Q: What does ωB97M-V/SMD//B3LYP-D4 give for the aqueous oxidation of the Ge-H bond of GeH(GeH3)2-H (a cluster model of germanium) by H2O2 with NH3 (one-step oxidation by 1 molar preassociated etchant with 3 added explicit waters) (remark: this method missed its lab check; probably too high, as this functional overestimates saddles with a long O-O bond)?
A: The Gibbs energy of the transition state relative to the separated reactants (Ge-O forms, H-O forms, Ge-H breaks, O-O breaks and H transfer, 25 °C) is 154.7 kJ/mol.

Task: estimate the ωB97M-V/SMD//B3LYP-D4 result for the aqueous cleavage of the Si-Cl bond of Si(SiH3)3-Cl (a cluster model of silicon after a halogen's etch) by water (helped by F⁻) (3 further explicit waters, etchant at 1 mol/L, direct path with no adduct) (remark: this method missed its lab check; no saddle was found, so a constrained structure stands in for it).
Answer: Gibbs free energy of the transition state (Si–O formation, Si–Cl cleavage and H transfer) relative to the separated reactants at 25 °C 36.2 kJ mol⁻¹